Computed values

initially bare Si(100), with buckled dimers (p(2×2)), after adding 10.2 Cl per nm², one impact of a neutral 5 eV H atom, incident along the normal, aimed at a point 0.1 Å from the highest Si atom, on a line that passes 1.85 Å from Cl 1.0 Å above the top and 0.10 Å from Si at the top, slab at 0 K, at the moment of the greatest force on the projectile
functional: RPBE on r²SCAN geometries
remark: not checked against measurements; one trajectory, not a mean
potential energy (relative to the slab at rest and the projectile far away): 4.92 eV